Calculated properties

formula, symmetry, system, functional, remark, result, expt.
Pt2Sn2S7Se, Cm, -1.5% uniaxial strain along [100], r²SCAN+rVV10, -, reciprocal of the direction-averaged inverse hole effective mass 0.883 mₑ, -
GaSe, -, isolated sheet, PBEsol, -, reciprocal of the direction-averaged inverse hole effective mass 3.221 mₑ, -
B2 CsBr, -, at 4 GPa, SCAN, -, reciprocal of the direction-averaged inverse hole effective mass 0.926 mₑ, -
ordered ZnTe0.75Se0.25, P-43m, -, LDA, -, reciprocal of the direction-averaged inverse hole effective mass 0.180 mₑ; Hill-averaged shear modulus GH 26.61 GPa; Young's modulus (Voigt–Reuss–Hill average) 69.27 GPa; elastic tensor component C11 80.95 GPa; elastic tensor component C12 46.89 GPa, -
double perovskite InAgCs2F6, Fm-3m, -, PBEsol, doubtful, reciprocal of the direction-averaged inverse hole effective mass 1.886 mₑ, -
SnBiSbTe4, -, sheet, LDA, -, reciprocal of the direction-averaged inverse hole effective mass 0.452 mₑ, -
rock salt AgCl, Fm-3m, at 2 GPa, PBE, -, reciprocal of the direction-averaged inverse hole effective mass 0.665 mₑ, -
LiNbO3, P21/c, "+3% uniaxial strain along [010], other dimensions held", PBEsol, doubtful, reciprocal of the direction-averaged inverse hole effective mass 4.308 mₑ, -
ordered Si0.5Ge0.5, I-4m2, -2.4% biaxial strain in the (001) plane, GLLB-SC, -, reciprocal of the direction-averaged inverse hole effective mass 0.164 mₑ, -
Ga4Cl7, R-3m, -, mBJ, -, reciprocal of the direction-averaged inverse hole effective mass 3.479 mₑ, -
In8TeSSe6, R3m, -1% biaxial strain in the (0001) plane, PBE+D3(BJ), -, reciprocal of the direction-averaged inverse hole effective mass 0.168 mₑ; E_strain 1.399 meV/atom; avg. in-plane stress (+ = tension) -0.766 GPa, -
ordered PbS0.375Se0.625, Pm, -0.8% biaxial strain in the (001) plane, mBJ, doubtful, reciprocal of the direction-averaged inverse hole effective mass 0.172 mₑ, -
rock salt AgBr, -, +0.5% biaxial strain in the (111) plane, PW91, doubtful, reciprocal of the direction-averaged inverse hole effective mass 0.576 mₑ, "unstrained AgBr (Fm-3m): hole mass 1.1 m_e (polaron mass, cyclotron resonance)"
SrCaTiSnO6, I-4, -0.5% biaxial strain in the (100) plane, LDA, doubtful, reciprocal of the direction-averaged inverse hole effective mass 2.101 mₑ, -
AlSc2N3, P-3m1, +1.2% uniaxial strain along [0001], PBE, -, reciprocal of the direction-averaged inverse hole effective mass 0.429 mₑ; E_strain 1.973 meV/atom; uniaxial normal stress (compression negative) 5.229 GPa, -
ZnCs3Cl5, I4/mcm, "+1.5% uniaxial strain along [100], other dimensions held", PBE, doubtful, reciprocal of the direction-averaged inverse hole effective mass 2.401 mₑ, -